DFT (PBEsol) predicts that Re substituting for Mg in calcium titanate-type magnesium aluminium oxide (1 in 6) has a substitution energy E_sub of 9.14 eV.
r2SCAN meta-GGA gives a neutral vacancy on the Si sublattice (site 1 of 5) in orthorhombic ordered Si0.5Sn0.5 [Imm2] (30-atom cell, Sn-rich) an E_form of 2.29 eV.
r2SCAN meta-GGA gives the (100) surface of imiterite (Ag2HgS2) [P21/c] (11.6 Å film) an ionization potential of 5.78 eV.
r2SCAN meta-GGA gives the (110) surface of TiFeCoGa [F-43m] (8.1 Å film) (remark: doubtful) a magnetization M of 0.28 μ_B/atom.